| compound | space group | functional | result |
|---|---|---|---|
| tetragonal Ca₃Cu₂O₄F₂ | I4/mmm, tetragonal | DFT-r2SCAN | shortest Cu–O bond length 1.91 angstrom; shortest Ca–F bond length 2.24 angstrom; shortest Ca–O bond length 2.43 angstrom |
| orthorhombic scandium monosilicide | Cmcm, orthorhombic | DFT-r2SCAN | nearest-neighbour Si–Si distance 2.41 angstrom; shortest Sc–Si bond length 2.77 angstrom |
| Ti3Co2Ni | P4/mmm | DFT-r2SCAN | shortest Ti–Co bond length 2.57 angstrom; shortest Ti–Ni bond length 2.59 angstrom |
| CuFe2Cl6 | Cc | r2SCAN+U+rVV10 | shortest Cu–Cl bond length 2.25 angstrom; shortest Fe–Cl bond length 2.28 angstrom |
| orthorhombic Ba₂AlSbTe₅ | Pnma, orthorhombic | r2SCAN+rVV10 | shortest Al–Te bond length 2.57 angstrom; shortest Sb–Te bond length 2.80 angstrom; shortest Ba–Te bond length 3.59 angstrom |
| monoclinic Sc₂Rh₂Zn | C2/c, monoclinic | DFT-r2SCAN | shortest Rh–Zn bond length 2.52 angstrom; shortest Sc–Rh bond length 2.69 angstrom |
| RuPtGa2 | P4/mmm | DFT-r2SCAN | shortest Pt–Ga bond length 2.63 angstrom; shortest Ru–Ga bond length 2.63 angstrom |
| triclinic C₂₀H₆F₈N₆O₆ | P-1, triclinic | r2SCAN+rVV10 | shortest C–H bond length 1.08 angstrom; shortest C–N bond length 1.32 angstrom; shortest C–O bond length 1.32 angstrom; shortest C–F bond length 1.33 angstrom |
| monoclinic Pd₂ZnSi₂ | C2/m, monoclinic | DFT-r2SCAN | nearest-neighbour Si–Si distance 2.43 angstrom; shortest Pd–Si bond length 2.45 angstrom; shortest Pd–Zn bond length 2.60 angstrom |
| monoclinic FrFeBr₄ | P2₁/c, monoclinic | r2SCAN+U+rVV10 | shortest Fe–Br bond length 2.34 angstrom; shortest Fr–Br bond length 3.73 angstrom |
| rhombohedral LiSc₃Br₈ | R-3m, rhombohedral | r2SCAN+rVV10 | shortest Li–Br bond length 2.69 angstrom; shortest Sc–Br bond length 2.69 angstrom |
| monoclinic YCo₂Sn₂ | P2₁/m, monoclinic | DFT-r2SCAN | nearest-neighbour Co–Co distance 2.37 angstrom; shortest Co–Sn bond length 2.48 angstrom; shortest Y–Co bond length 2.85 angstrom |